Formula  Symmetry  Case  Theory  Remark  Result
a single In adatom at a close-packed step of Cu(100)  -  -  transition-state theory on r2SCAN+rVV10  this method missed its lab check on barriers  hop frequency per pathway along the bottom of the step at 25 °C 1.7e+09 s⁻¹; hop frequency per pathway along the bottom of the step at 100 °C 7e+09 s⁻¹; hop frequency per pathway along the bottom of the step at 250 °C 3.4e+10 s⁻¹; hop frequency per pathway along the bottom of the step at 400 °C 8.3e+10 s⁻¹
cleavage of the Al–As bond by aqueous OH⁻ in the Al(OH)$_2$(H$_2$O)-AsH$_2$ cluster model of AlAs  -  hydrolysis in 1 M etchant with 3 extra explicit solvent waters  ωB97M-V/SMD//B3LYP-D4  this method missed its lab check; in ωB97M-V/SMD it lies below a neighboring minimum, so is no barrier from that side; includes the metal's uptake of water; the metal may hold too few waters  relative Gibbs energy of TS2 (hydrogen transfer, 25 °C, separated reactants as zero) -58.6 kJ/mol
adsorbed N$_2$H$_4$ on Rh(100)  -  -  detailed balance with unit sticking on rev-vdW-DF2  this method missed its lab check on binding energies  log10(k$_{des}$/s⁻¹) at 200 °C 0.0; log10(k$_{des}$/s⁻¹) at 300 °C 3.0; log10(k$_{des}$/s⁻¹) at 400 °C 5.0
Nb3Al  Pm-3n  -  PBEsol + non-self-consistent spin-orbit coupling on rescaled r2SCAN geometries  not checked against measurements  bulk ballistic conductance per unit area along [110] at 300 K 0.935 ×10¹⁵ S/m²
hydrolytic cleavage of the germanium–oxygen bond of the SiGe model compound GeH(SiH$_3$)$_2$-OH by H$_3$O⁺ in aqueous acid  -  associative attack at 1 molar etchant, with 3 more water molecules included explicitly  r2SCAN-D4/SMD//B3LYP-D4  this method missed its lab check; the change with temperature is unreliable  base-10 logarithm of the per-bond Eyring rate in s⁻¹ at 80 °C and an etchant concentration of 1 mol L⁻¹ 7.3; base-10 logarithm of the per-bond Eyring rate in s⁻¹ at 160 °C and an etchant concentration of 1 mol L⁻¹ 6.8
aqueous cleavage of the Hf-N bond of Hf(NH2)3-NHHf(NH2)3 (a cluster model of a nitrogen-rich nitride of Hf) by H2O2 (keeping its O-O bond)  -  3 additional explicit H₂O, etchant at 1 mol L⁻¹, path starting with binding of the new group at the metal center  PBE0-D3(BJ)/SMD//B3LYP-D4  this method missed its lab check; in ωB97M-V/SMD it lies below a neighboring minimum, so is no barrier from that side; includes the metal's uptake of water; the metal may hold too few waters; forms with a further bridge, which can be much lower, were left out  free energy of the Hf–O bond-forming transition state TS1 relative to the isolated reactants at 25 °C -321.7 kJ/mol
Hf$_{0.25}$Zr$_{0.75}$O$_2$:La (Pca2₁, 6.25% cation-site substitution, 1.56% of O sites vacant for charge balance)  -  stress-free, one Zr$_{23}$Hf$_7$La$_2$O$_{63}$ SQS, monodomain, 1 = long axis, 3 = polarization direction with fluorite as the nonpolar reference  r2SCAN+rVV10  not checked against measurements  piezoelectric constant e$_{33}$ -1.62 C m⁻²; piezoelectric constant e$_{31}$ -1.65 C m⁻²; piezoelectric constant e$_{32}$ -1.86 C m⁻²; piezoelectric constant e$_{15}$ -0.30 C m⁻²; piezoelectric constant e$_{24}$ 0.63 C m⁻²
the reaction Al(dmap)(CH3)2* → Al(CH3)2* + dmap* on Al-terminated Ni2Al3(10-11)  -  dmap: 1-dimethylamino-2-propoxide  rev-vdW-DF2  the barrier may be too low, as DFT didn't follow the whole path; DFT didn't follow the whole path  Al-N separation at the saddle point for the dissociating bond 2.95 Å; ν$_{imag}$ of the transition state (magnitude, slab frozen) 80 cm-1; q$_{Bader}$(ads) at the TS -1.52 e; zero-point energy contribution to the forward activation barrier -0.04 eV
diffusion of the pair of substitutional Sb and a vacancy on Si sites along the coherent interface of C54 TiSi2(001) with O-terminated α-quartz SiO2(0001)  -  matched at 1:1 surface cells, rotated by 0.1°, SiO2 strained by -2.9% and -3.4%, with a the shortest axis and c the longest  RPBE  the same calculation in r2SCAN missed its lab check; an idealized interface  defect segregation energy with respect to bulk TiSi$_2$ (negative = bound) -2.71 eV
SiGe (space group F-43m) doped with S to 1.5×10²¹ cm⁻³ (6.25% substitution of Ge)  -  chemically ordered alloy, periodic neutral impurities, r2SCAN lattice of the undoped host, spin-orbit coupling neglected  LAK on r2SCAN geometries  not checked against measurements; its carriers are neither clearly free nor bound; the conduction band edge is ill-defined  shift of the lowest split CBM level upon doping -0.375 eV; Bloch spectral weight of the lowest-lying level of the split CB edge 57 %; shift of the second-lowest split CBM level upon doping 0.214 eV; spectral weight of the second-lowest level of the split conduction band edge 34 %
OH-terminated α-cristobalite SiO$_2$(101), 4.9 single SiOH/nm²  -  reaction O-Cu(dmap)* + N2H4 → O-Cu(NHNH2)* + Hdmap (co-reactant's ligand exchange; following O-H* + Cu(dmap)2 → O-Cu(dmap)* + Hdmap; the grafted Cu is bonded to one O and one OH of the surface; dmap = 1-dimethylamino-2-propoxo), 1.63 nm² simulation cell  RPBE//r2SCAN+rVV10  not checked against measurements; the reference surface relaxed to a lower form  adsorption energy prior to reaction, negative for binding -0.38 eV; reaction energy from separated reactants to separated products 0.00 eV; overall reaction energy at the best site found, separated reactants to separated products -0.31 eV; reaction energy from separated reactants to adsorbed products, before desorption -0.02 eV; energy required to desorb the gaseous product 0.02 eV
amorphous ternary oxide containing gallium and zinc in a mole ratio of 2 to 1  -  O atom (bonded to 2 Ga and 1 Zn; 2.33 Å from the defect) at an O vacancy (charge +2; the missing O was bonded to 3 Ga; nearest metals Ga at 1.7 Å, Ga at 1.9 Å, Ga at 2.5 Å, Ga at 3.3 Å and Zn at 3.3 Å)  DFT-r2SCAN  not checked against measurements; a learned potential made the glass; includes a lasting rearrangement of the glass; without the cell's charged background, about 0.2 eV higher per unit of positive charge; with the core hole its sign may differ  initial-state O 1s core-level binding energy shift relative to the O average in the defect-free film -0.16 eV; O 1s BE shift (initial state only, same atom, defective minus pristine) 0.14 eV
a Ga vacancy near the interface of pseudomorphic Al0.25Ga0.75N on GaN(0001)  -  4.2 Å into the GaN from interface 2, the N face, (000-1), of GaN against Al0.25Ga0.75N, at a site bonded to 4 N  DFT-HSE06  one site in one model; this method missed its lab check  isotropic 14N hyperfine splitting constant of the atom bearing the most spin density, in the -1 charge state 18.9 MHz
aqueous etch step in which H2O cleaves the Si-Si bond of Si(OH)$_3$-Si(SiH$_3$)(GeH$_3$)$_2$ (cluster model of SiGe)  -  associative route in pure H₂O, 3 explicit waters in addition to the reactants  LC-ωPBE-D3(BJ)/SMD//B3LYP-D4  this method missed its lab check; in ωB97M-V/SMD it lies below a neighboring minimum, so is no barrier from that side  ΔG(TS3, H transfer) vs. separated reactants at 25 °C 55.5 kJ/mol
Ta  Im-3m  Rh on Ta's site at the 1/2⟨111⟩ 71° mixed dislocation, Burgers vector 1/2⟨111⟩, line along ⟨111⟩, glide plane (110), one defect per 8.5 Å of line  DFT-PBEsol  -  d$_{NN}$(Rh) at the dislocation core 2.52 Å; Loewdin partial charge of the rhodium atom at the dislocation core 0.25 e; lowest-energy site to core center distance 1.5 Å; excess Voronoi volume of its most stable site in the clean dislocation core -4.4 %
gaseous LaCl3(PH3)  -  name: trichloro(phosphine)lanthanum  binary-encounter-Bethe (BEB) theory on G0W0 levels//ωB97X-D3(BJ)  not checked against measurements  k$_{ion}$ (Maxwellian electrons, k$_{BT}$ = 2 eV) 5.7e-16 m³/s; k$_{ion}$ (Maxwellian electrons, k$_{BT}$ = 3 eV) 5e-15 m³/s; k$_{ion}$ (Maxwellian electrons, k$_{BT}$ = 5 eV) 3.3e-14 m³/s; k$_{ion}$ (Maxwellian electrons, k$_{BT}$ = 10 eV) 1.6e-13 m³/s